Task: estimate the PBEsol+DMFT result for CuSbF6 (cuprous hexafluoroantimonate) (#148).
Answer: largest persistent d-electron local moment in the paramagnet 0.775 μB and largest instantaneous d-shell magnetic moment 0.994 μB

Q: What does PBEsol+DMFT give for Fe3Pt2Ni (C2/m) (at 9 GPa)?
A: The largest persistent d-electron local moment in the paramagnet is 2.298 μB and the largest instantaneous d-shell magnetic moment is 2.635 μB.

Q: What does PBEsol+DMFT give for Mg2Co2Ga3 (#12) ((001) biaxial strain, ε = +2%)?
A: The largest persistent d-electron local moment in the paramagnet is 0.216 μB, the largest instantaneous d-shell magnetic moment is 1.348 μB and the quasiparticle mass enhancement 1/Z is 1.363.

Task: estimate the PBEsol+DMFT result for Mn2Co3Sn (#164).
Answer: largest persistent d-electron local moment in the paramagnet 3.502 μB and largest instantaneous d-shell magnetic moment 3.666 μB

Task: estimate the PBEsol+DMFT result for Ti5Co4Ag (#123).
Answer: largest persistent d-electron local moment in the paramagnet 0.410 μB, largest instantaneous d-shell magnetic moment 1.688 μB and quasiparticle mass enhancement 1/Z 1.511

Task: estimate the PBEsol+DMFT result for Hf2TiW3C2 (#156).
Answer: largest persistent d-electron local moment in the paramagnet 0.125 μB, largest instantaneous d-shell magnetic moment 1.562 μB and quasiparticle mass enhancement 1/Z 1.027

Q: What does PBEsol+DMFT give for MnTaSe3 (#11) (at 4 GPa)?
A: The largest persistent d-electron local moment in the paramagnet is 3.594 μB and the largest instantaneous d-shell magnetic moment is 3.760 μB.

Q: What does PBEsol+DMFT give for RuIrO4 (Cmmm)?
A: The largest persistent d-electron local moment in the paramagnet is 0.366 μB, the largest instantaneous d-shell magnetic moment is 1.512 μB and the quasiparticle mass enhancement 1/Z is 1.252.

Q: What does PBEsol+DMFT give for PdMn2B (#63) (remark: not the ground state)?
A: The largest persistent d-electron local moment in the paramagnet is 1.401 μB, the largest instantaneous d-shell magnetic moment is 2.410 μB and the quasiparticle mass enhancement 1/Z is 3.070.

Q: What does PBEsol+DMFT give for Mo2VSe2Te4 (#156) (+2% biaxial (0001) strain at constant perpendicular cell length)?
A: The largest persistent d-electron local moment in the paramagnet is 0.805 μB, the largest instantaneous d-shell magnetic moment is 1.945 μB and the quasiparticle mass enhancement 1/Z is 1.678.

Q: What does PBEsol+DMFT give for Fe4CoSi2 (R-3m)?
A: The largest persistent d-electron local moment in the paramagnet is 1.870 μB and the largest instantaneous d-shell magnetic moment is 2.329 μB.

Q: What does PBEsol+DMFT give for CrB-type vanadium monoboride (ε_[100] = -1.5%, uniaxial)?
A: The largest persistent d-electron local moment in the paramagnet is 0.070 μB, the largest instantaneous d-shell magnetic moment is 1.761 μB and the quasiparticle mass enhancement 1/Z is 1.174.

Q: What does PBEsol+DMFT give for WTi2IrO8 (#35) (ε_[001] = -0.75%, uniaxial)?
A: The largest persistent d-electron local moment in the paramagnet is 0.069 μB, the largest instantaneous d-shell magnetic moment is 1.186 μB and the quasiparticle mass enhancement 1/Z is 1.023.

Task: estimate the PBEsol+DMFT result for MoVPt2S8 (#3).
Answer: largest persistent d-electron local moment in the paramagnet 0.802 μB, largest instantaneous d-shell magnetic moment 1.924 μB and quasiparticle mass enhancement 1/Z 1.715

Task: estimate the PBEsol+DMFT result for Mo3Se4Te2 (#156).
Answer: largest persistent d-electron local moment in the paramagnet 0.078 μB and largest instantaneous d-shell magnetic moment 1.766 μB

Q: What does PBEsol+DMFT give for CaFe2Si2 (#139) (ε_[001] = -3%, uniaxial)?
A: The largest persistent d-electron local moment in the paramagnet is 0.424 μB, the largest instantaneous d-shell magnetic moment is 1.718 μB and the quasiparticle mass enhancement 1/Z is 1.512.

Task: estimate the PBEsol+DMFT result for Gd2MoO2 (#139) (in the unit cell of Gd2BiO2).
Answer: largest persistent d-electron local moment in the paramagnet 4.134 μB and largest instantaneous d-shell magnetic moment 4.240 μB

Task: estimate the PBEsol+DMFT result for Nb2Fe3Co (#194).
Answer: largest persistent d-electron local moment in the paramagnet 0.611 μB, largest instantaneous d-shell magnetic moment 1.891 μB and quasiparticle mass enhancement 1/Z 1.605

Task: estimate the PBEsol+DMFT result for Mn2W7 (#164).
Answer: largest persistent d-electron local moment in the paramagnet 1.510 μB, largest instantaneous d-shell magnetic moment 2.447 μB and quasiparticle mass enhancement 1/Z 2.086

Task: estimate the PBEsol+DMFT result for Hf3MnPd12 (#123) (applied [001]–[110] shear of +3%).
Answer: largest persistent d-electron local moment in the paramagnet 4.167 μB and largest instantaneous d-shell magnetic moment 4.235 μB

Task: estimate the PBEsol+DMFT result for Co4Pt5Cu (P4/mmm).
Answer: largest persistent d-electron local moment in the paramagnet 1.307 μB, largest instantaneous d-shell magnetic moment 1.814 μB and quasiparticle mass enhancement 1/Z 2.737

Q: What does PBEsol+DMFT give for ThCr2Si2-type SmCo2P2 (+1.6% uniaxial deformation along [001], cell otherwise fixed)?
A: The largest persistent d-electron local moment in the paramagnet is 0.379 μB, the largest instantaneous d-shell magnetic moment is 1.394 μB and the quasiparticle mass enhancement 1/Z is 1.709.

Q: What does PBEsol+DMFT give for CaTi2O4 (#63)?
A: The largest persistent d-electron local moment in the paramagnet is 0.227 μB, the largest instantaneous d-shell magnetic moment is 1.334 μB and the quasiparticle mass enhancement 1/Z is 1.447.

Task: estimate the PBEsol+DMFT result for C12H24MnN6O2S4 (#14) (at 2 GPa).
Answer: largest persistent d-electron local moment in the paramagnet 4.756 μB and largest instantaneous d-shell magnetic moment 4.782 μB

Q: What does PBEsol+DMFT give for Cr3Co (#223) (ε_[001] = +1.6%, uniaxial)?
A: The largest persistent d-electron local moment in the paramagnet is 0.367 μB, the largest instantaneous d-shell magnetic moment is 2.012 μB and the quasiparticle mass enhancement 1/Z is 1.482.

Q: What does PBEsol+DMFT give for CaSr2PdO5 (Immm)?
A: The largest persistent d-electron local moment in the paramagnet is 0.000 μB and the largest instantaneous d-shell magnetic moment is 1.096 μB.

Q: What does PBEsol+DMFT give for TiHf2VO8 (#21) ((100) biaxial strain, ε = +2%)?
A: The largest persistent d-electron local moment in the paramagnet is 0.986 μB and the largest instantaneous d-shell magnetic moment is 1.537 μB.

Q: What does PBEsol+DMFT give for NbCo4Ru5 (#123)?
A: The largest persistent d-electron local moment in the paramagnet is 0.513 μB, the largest instantaneous d-shell magnetic moment is 1.710 μB and the quasiparticle mass enhancement 1/Z is 1.543.

Task: estimate the PBEsol+DMFT result for VNi (#129).
Answer: largest persistent d-electron local moment in the paramagnet 0.242 μB, largest instantaneous d-shell magnetic moment 1.907 μB and quasiparticle mass enhancement 1/Z 1.337

Q: What does PBEsol+DMFT give for Nb2Si2CGe3 (#35)?
A: The largest persistent d-electron local moment in the paramagnet is 0.188 μB, the largest instantaneous d-shell magnetic moment is 1.747 μB and the quasiparticle mass enhancement 1/Z is 1.110.

Q: What does PBEsol+DMFT give for InCoS2 (#194)?
A: The largest persistent d-electron local moment in the paramagnet is 0.050 μB, the largest instantaneous d-shell magnetic moment is 1.290 μB and the quasiparticle mass enhancement 1/Z is 1.092.

Task: estimate the PBEsol+DMFT result for Ni3Co (#194) (+2.4% biaxial (0001) strain at constant perpendicular cell length).
Answer: largest persistent d-electron local moment in the paramagnet 1.329 μB, largest instantaneous d-shell magnetic moment 1.776 μB and quasiparticle mass enhancement 1/Z 2.686